Computed values

## clean GaN(0001) 2x2, Ga adatom model, neutral Si atom on Ga's site, A = 1.05 nm² per surface cell
HSE06-D3(BJ)//r²SCAN+rVV10 results
remark: r2SCAN+rVV10 missed its lab check; the polar slab has an unscreened field
segregation energy from the fifth atomic layer to an adatom's place (negative if favourable): 0.41 eV
segregation energy from the fifth atomic layer to the top atomic layer (a site that bears an adatom) (negative if favourable): -0.09 eV
segregation energy from the fifth atomic layer to the top atomic layer (a threefold site) (negative if favourable): 0.06 eV
segregation energy E_seg in the third atomic layer relative to the fifth (negative if favourable): -0.62 eV